Simulation summary

compound; symmetry; case; experimental value; theory; remark; result
Mo4WTa; No. 65; -; -; EAM (force field); without LO-TO splitting; highest optical phonon frequency at Γ 270 cm⁻¹
LaAuAs; P63/mmc; (11-20) surface, 6.6 Å film; -; PBEsol; -; surface energy 0.97 J m⁻²
InPt6Sc; No. 123; substitutional Cd impurity at the In site, 1 in 4; -; MS-PBEl; doubtful: it includes the strain energy of another functional's geometry; energy of substitution 0.88 eV
ScCaSb(001); No. 139; 16.0 Å film; -; r²SCAN; -; surface energy 0.48 J m⁻²
cotunnite-type MnF2; Pnma; (001) surface, 10.3 Å film; -; r²SCAN; "not the ground state; doubtful: the cells may differ in a second way, such as a distortion that only some of them made, so their differences needn't come from the stated change"; EA 3.44 eV
InSe; No. 166; -; InSe (hexagonal): band gap = 1.32 eV (30 K); evGW0@PBEsol; -; computed energy band gap 1.11 eV
InZnPtBa(11-20); No. 160; 6.7 Å film; -; vdW-DF3-opt2; doubtful: it includes the strain energy of another functional's geometry; surface energy 0.77 J m⁻²
NiCo2FeSe6; No. 146; -; -; PBEsol; -; DOS near EF (about ±0.4 eV) 0.682 states/eV per atom
MnSbS2Cl(010); No. 62; 7.5 Å film; -; PBEsol; not the ground state; maximum atom-resolved spin moment 4.237 Bohr magnetons
In4Ba6O10TeSe; No. 139; -; -; PBEsol; -; formation energy -2.13 eV atom⁻¹
La3Sb2S(10-10); No. 164; 15.3 Å film; -; BEEF-vdW; doubtful: it includes the strain energy of another functional's geometry; surface energy 1.20 J m⁻²
IrRuO4; No. 65; substitutional Cl impurity at the O site (next to 2 Ir and 1 Ru), 1 in 16; -; PBEsol+DMFT; -; "largest long-lived d-shell local moment in the paramagnetic state 0.528 Bohr magnetons; largest equal-time local magnetic moment of any d shell 1.587 Bohr magnetons"
Ga3RuSr2(10-10); No. 194; 5.0 Å film; -; r²SCAN+rVV10; -; DOS near EF (about ±0.2 eV) 0.714 states/eV per atom
InBiZnS4; No. 74; neutral S vacancy (next to 1 Bi, 2 In and 1 Zn), 28-atom cell, from the pure elements; -; r²SCAN+D4; doubtful: it includes the strain energy of another functional's geometry; E_form 2.16 eV
Sr4GeSeI2; No. 10; neutral Se vacancy, 32-atom cell, from the pure elements; -; TM; doubtful: it includes the strain energy of another functional's geometry; E_form 4.50 eV
ordered Al0.75Ga0.25Se0.5S0.5; No. 8; -; -; HSE06+D3; -; computed energy band gap 2.26 eV
ZrSSe; No. 186; neutral Se vacancy, 24-atom cell, from the pure elements; -; r²SCAN+D3(BJ); -; E_form 3.76 eV
Ni2Pt2CoFe3; No. 47; -; -; r²SCAN; -; "DOS near EF (about ±0.4 eV) 0.574 states/eV per atom; spin polarization around the Fermi energy -55.74 %; maximum atom-resolved spin moment 3.208 Bohr magnetons"
InAgPt6; No. 123; substitutional Mg impurity at the Ag site, 1 in 4; -; PBEsol; -; energy of substitution -2.33 eV
HgCsFCl2(010); No. 11; 4.5 Å film; -; LDA; doubtful: it includes the strain energy of another functional's geometry; surface energy 0.20 J m⁻²
ordered Zr2Ge0.5Si0.5(101); No. 124; 6.2 Å film; -; r²SCAN; -; "mean nearest-neighbour distance 2.756 Å; film thickness (nucleus to nucleus) 4.670 Å; shortest nearest-neighbor distance 2.666 Å"
Mo5Cr4; I4/mmm; W substituting for Mo (14-fold site), 6.67% W; -; r²SCAN; -; DOS near EF (about ±0.4 eV) 0.684 states/eV per atom
Zr8Sc(001); No. 139; 8.8 Å film; -; HSE06; -; vacuum work function 3.64 eV
SnCa2S4; No. 40; neutral S self-interstitial, 28-atom cell, from the pure elements; -; r²SCAN; -; E_form 0.74 eV
AgP2F12; P-1; sheet, 1 layer; -; vdW-DF3-opt2; doubtful: it includes the strain energy of another functional's geometry; formation energy -2.26 eV atom⁻¹
Al3Cu3Ni2; No. 189; -; -; AM05; -; DOS near EF (about ±0.4 eV) 0.299 states/eV per atom
Ni3GeSi; P-6m2; (11-20) surface, 5.7 Å film; -; r²SCAN+rVV10; -; surface energy 1.96 J m⁻²
Zn3SSeTe; No. 44; neutral Se vacancy, 30-atom cell; -; PBEsol; -; "computed widest band gap in the vicinity of the Fermi level 1.211 eV; computed electronic gap between occupied and empty levels 1.211 eV"
AlAgPdHf; No. 216; substitutional Pb impurity at the Al site, 1 in 8; -; r²SCAN; -; "a 6.502 Å; average of the 8 shortest interatomic distances from the doping site 2.949 Å; lattice volume change on a per-atom basis 1.657 %"
La4GeSb; -; (001) thin film, about 9 Å thick (on the ordered crystal's own axes), with Bi for the outermost Sb; -; vdW-DF3-opt2; -; vacuum work function 3.79 eV
PdCu3Ir4; No. 21; -; -; PET-OMat-S (machine-learned potential); -; bulk modulus 240 GPa
Zn2ZrY; No. 225; -; -; PET-MAD-S 1.6 (machine-learned potential); -; average volume per atom 20.5 Å³ per atom